When the (Sr(Zr)–V(O)) defect complex in monoclinic zirconium(IV) oxide (P2_1/c) (charge -1, spin 1/2, on the O site with 3 Zr at a mean 2.09 Å, about C1 symmetry, nucleus: Zr with 6 O at 2.00 to 2.28 Å, 3.59 Å from the atom with the most spin) is calculated with PBEsol on HSE06 geometries (remark: hardly checked against measurements for such a metal; the orbital term is left out, and may be large; the isotropic part lacks core polarization), the axial hyperfine parameter b of ⁹¹Zr (defined by A∥ = a + 2b) is -13.6 MHz. When the (Mg(Hf)–W(Hf)) defect complex in hafnium zirconate (Pc) (polar orthorhombic phase, Hf and Zr in alternate (001) planes, charge -2, spin 1, about C1 symmetry, nucleus: Zr with 7 O at 2.07 to 2.31 Å, 3.4 Å from the atom with the most spin) is calculated with r²SCAN on HSE06 geometries (remark: hardly checked against measurements for such a metal; the isotropic part lacks core polarization; in a test radical the isotropic part was over 25% off the all-electron value), the axial hyperfine parameter b of ⁹¹Zr (defined by A∥ = a + 2b) is -0.47 MHz. When the (Hf(La)–Zr(La)) defect complex in hexagonal lanthanum sesquioxide (P-3m1) (charge +1, spin 1/2, about Cs symmetry, nucleus: Zr with 5 O at 2.05 to 2.16 Å, part of the defect and with the most spin) is calculated with HSE06 hybrid DFT (remark: this charge is never the stable one; the isotropic part lacks core polarization), the axial hyperfine parameter b of ⁹¹Zr (defined by A∥ = a + 2b) is -7.33 MHz. When the (Zr(Al)–V(N)) defect complex in wurtzite aluminium nitride (charge +1, spin 1/2, about Cs symmetry, nucleus: Zr with 4 N at 2.04 to 2.79 Å, part of the defect and with the most spin) is calculated with HSE06 hybrid DFT (remark: hardly checked against measurements for such a metal; the orbital term is left out, and may be large; the isotropic part lacks core polarization), the axial hyperfine parameter b of ⁹¹Zr (defined by A∥ = a + 2b) is 17.0 MHz. When the (La(Zr)–La(Zr)) defect complex in zirconium(IV) silicate (I4_1/amd) (charge -1, spin 1/2, about Cs symmetry, nucleus: Zr with 8 O at 2.08 to 2.32 Å, 4.53 Å from the atom with the most spin) is calculated with DD-PBE0 on HSE06 geometries (remark: the isotropic part lacks core polarization), the axial hyperfine parameter b of ⁹¹Zr (defined by A∥ = a + 2b) is -2.75 MHz.